When PtTa$_2$Te$_6$ [C2/m] is calculated with r2SCAN+rVV10, the C$_{44}$ is 28.1 GPa, the C$_{55}$ is 27.6 GPa, the C$_{66}$ is 18.4 GPa, the C$_{15}$ is 8.4 GPa, the C$_{25}$ is 11.4 GPa and the C$_{35}$ is 17.7 GPa. We ran r2SCAN+rVV10 on La$_4$PSSb$_2$ [P2/m] and found that its La 5d partial density of states at the Fermi level per eV per La atom is 0.43, its La 4f partial density of states at the Fermi level per eV per La atom is 0.066, its Sb 5s partial density of states at the Fermi level per eV per Sb atom is 0.001, its Sb 5p partial density of states at the Fermi level per eV per Sb atom is 0.094, its P 3p partial density of states at the Fermi level per eV per P atom is 0.066 and its S 3p partial density of states at the Fermi level per eV per S atom is 0.038. We ran DFT-r2SCAN on GdIrSi [Pnma] and found that its number of 5d electrons per gadolinium atom in filled states is 2.3, its Gd 5d-band center vs. E$_F$ (occupied states) is -2.91 eV, its number of 4f electrons per gadolinium atom in filled states is 7.1, its Gd 4f-band center vs. E$_F$ (occupied states) is -4.92 eV, its number of 5d electrons per iridium atom in filled states is 8.0 and its Ir 5d-band center vs. E$_F$ (occupied states) is -3.23 eV. We ran DFT-r2SCAN on LaY2Al9 [R-3m] and found that its average Bader charge of La is 1.19 e, its average Bader charge of Y is 1.40 e and its average Bader charge of Al is -0.44 e.